La2Ag3CuSn4 [No. 115], neutral tin monovacancy (site 3 of 3), 30-atom host supercell | r²SCAN | mean density of states in a window of roughly ±0.4 eV centred on E_F 0.403 states/eV per atom
Sc2Ni3Si [P63/mmc], neutral Sc vacancy, 36-atom cell, from the pure elements | MACE-MPA-0 (machine-learned potential) | defect formation enthalpy ΔH_f 1.76 eV
rock-salt ZrC [Fm-3m] | GGA-PBEsol | mean density of states in a window of roughly ±0.4 eV centred on E_F 0.165 states/eV per atom
InGaAsSb(110) surface [No. 99], 10.8 Å thick | r²SCAN | mean density of states in a window of roughly ±0.2 eV centred on E_F 0.236 states/eV per atom
La2AgAl7 [No. 99], lead incorporated on the aluminum sublattice (site 4 of 5), site fraction 1/28 | r²SCAN+SOC | mean density of states in a window of roughly ±0.4 eV centred on E_F 0.366 states/eV per atom
Lu2ZrO5 [No. 63] | r²SCAN+D3(BJ) | electron effective mass 0.49 mₑ
YCu2Si2(100) surface [No. 139], 5.9 Å thick | HSE06 | WF 4.19 eV
Ca2Pd3AuSi4 [P-4m2], neutral Ca vacancy, 40-atom cell | r²SCAN+SOC | mean density of states in a window of roughly ±0.4 eV centred on E_F 0.461 states/eV per atom
Tl2HgSe2(010) surface [No. 55], 22.8 Å thick | HISS | theoretical energy band gap 1.30 eV
Lu2MoO6(101) surface [No. 121], 15.4 Å thick | HSE06 | theoretical lowest direct bandgap 4.685 eV
Ti2IrAl3 [P63/mmc], neutral Ir-on-Ti antisite, 36-atom cell, from the pure elements | MACE-MPA-0 (machine-learned potential) | defect formation enthalpy ΔH_f 0.24 eV
CsFeF4 [No. 57] | r²SCAN (remark: not the ground state; doubtful) | max. atomic spin moment m_s 4.148 μB